Calculations on ZrNF (space group P21/c) with HSE yield a calculated Eg^dir of 3.75 eV. Calculations on monoclinic WO2F (space group C2/c, #15) with r²SCAN+U yield a calculated Eg^dir of 1.61 eV.